Simulation summary

clean m-ZrO2(-111), C atom (bonded to 3 H and N; C-N 1.45 Å; one of 7 alike) of intact adsorbed Zr(NMe2)4, θ = 0.75 nm⁻²; r2SCAN+rVV10 (remark: at best metastable, as a reacted form is lower); shortest C–H bond length: 1.09 Å; largest bonded C–H distance: 1.10 Å; perpendicular height above the outermost heavy atom of the adsorbate-free substrate: 4.1 Å
adsorbate-free Ir(111), C atom (bonded to 3 H and C; one of 3 alike) of intact adsorbed tBuNH2, θ = 0.98 nm⁻²; r2SCAN+rVV10; shortest C–H bond length: 1.09 Å; largest bonded C–H distance: 1.10 Å; d_C-C: 1.52 Å; perpendicular height above the outermost heavy atom of the adsorbate-free substrate: 3.3 Å
amorphous InGaZnO4 with 6.9 OH per nm², C atom (in C4H11O3Si; bonded to 2 H, O and C; one of 2 alike) of the adsorbed product of the step O-Si(OEt)3* + H2O → O-Si(OH)(OEt)2* + EtOH (earlier: Si(OEt)4 binds at O-H and loses OEt as EtOH), coverage 0.86 per nm²; r2SCAN+rVV10 (remark: one small patch, and a learned potential made the glass; the surface is metastable, as it has a lower form; the product may have lower forms); shortest C–H bond length: 1.09 Å; largest bonded C–H distance: 1.10 Å; internuclear distance of the carbon-oxygen bond: 1.43 Å; d_C-C: 1.52 Å; perpendicular height above the outermost heavy atom of the adsorbate-free substrate: 1.5 Å
anatase TiO2(001) hydroxylated to 4.7 terminal OH groups/nm², C atom (in C6H18N3O3Ti; bonded to 2 H, N and O) of the adsorbed product of the step O-Ti(NMe2)3* + O3 → O-Ti(NMe2)2(NMeCH2-OOOH)* (earlier: Ti(NMe2)4 binds at O-H and loses NMe2 as HNMe2), θ = 0.78 nm⁻²; r2SCAN+rVV10 (remark: the real surface's full reconstruction is left out; the product may have lower forms); shortest C–H bond length: 1.09 Å; largest bonded C–H distance: 1.10 Å; internuclear distance of the carbon-nitrogen bond: 1.39 Å; internuclear distance of the carbon-oxygen bond: 1.51 Å; perpendicular height above the outermost heavy atom of the adsorbate-free substrate: 1.3 Å